HfZrSe4 (I-4m2) (pressurized to 1.5 GPa) was studied in DFT-HSE06, where its calculated smallest direct gap equals 0.374 eV.
CuZnO2 (P-4m2) (pressurized to 4 GPa) was studied in AM05, where its density of states within about 0.2 eV of the Fermi level equals 0.877 states/eV per atom and its mean Fermi velocity equals 1.714 10⁵ m/s.
Within PET-OMat-S+D3(BJ) (machine-learned potential), AlB5N6 (P-62m) (-1.5% strain applied along the [1-100] axis) is found to have a volume of 9.3 Å³/atom.
A nanosheet of Bi3SbSe6 was studied in DFT-PBE (remark: doubtful), where its ionization energy equals 5.78 eV.